Simulation summary

crystal & case & theory & remark & result \\
\hline
a shorted capacitor of polar (Pca21) Hf0.5Zr0.5O2 (001) between Ti-ended TiN(111) electrodes & 8 cation planes thick, ordered alloy, rock-salt TiN strained to fit the film, abrupt single-domain model, polarization counted from cubic fluorite, polarized from bottom to top, with one O vacancy between cation planes 2 and 3 from the bottom, on a site that is fourfold in the bulk, one per 79 Å², neutral cell, planes counted from the interface that the polarization points away from & r²SCAN+rVV10 & not checked against measurements; the film became distorted at an interface & out-of-plane polar cation-anion offset in cation plane 2 0.25 Å; out-of-plane polar cation-anion offset in cation plane 3 0.26 Å; out-of-plane polar cation-anion offset in cation plane 4 0.26 Å; out-of-plane polar cation-anion offset in cation plane 5 0.26 Å; out-of-plane polar cation-anion offset in cation plane 6 0.26 Å; out-of-plane polar cation-anion offset in cation plane 7 0.18 Å \\
ferroelectric o-phase (Pca21) ZrO$_{2}$ (001) layer between two grounded O-terminated RuO$_{2}$ (100) contacts & 8 cation planes thick, rutile RuO2 strained to fit the film, abrupt single-domain model, polarization counted from cubic fluorite, polarized from bottom to top, with one O moved from the film's outermost layer into the electrode at the bottom interface, one per 80 Å², neutral cell, planes counted from the interface that the polarization points away from & r²SCAN+rVV10 & not checked against measurements; an electrode reconstructed; the film's middle turned into the tetragonal phase & out-of-plane polar cation-anion offset in cation plane 2 0.13 Å; out-of-plane polar cation-anion offset in cation plane 3 0.20 Å; out-of-plane polar cation-anion offset in cation plane 4 0.20 Å; out-of-plane polar cation-anion offset in cation plane 5 0.20 Å; out-of-plane polar cation-anion offset in cation plane 6 0.20 Å; out-of-plane polar cation-anion offset in cation plane 7 0.19 Å \\
(111)-oriented polar orthorhombic Hf$_{0.5}$Zr$_{0.5}$O$_{2}$ (space group Pca2_1) between short-circuited (0001)-oriented ruthenium electrodes & 6 cation planes thick, ordered alloy, hcp Ru strained to fit the film, single domain, polarization counted from cubic fluorite, with Ga in place of all the outermost cations and 1/2 O removed for each outermost cation at its top interface, polarized away from the top interface, planes counted from the interface that the polarization points away from & r²SCAN+rVV10 & not checked against measurements & out-of-plane polar cation-anion offset in cation plane 2 0.15 Å; out-of-plane polar cation-anion offset in cation plane 3 0.16 Å; out-of-plane polar cation-anion offset in cation plane 4 0.16 Å; out-of-plane polar cation-anion offset in cation plane 5 0.16 Å; out-of-plane polar cation-anion offset in cation plane 6 0.21 Å \\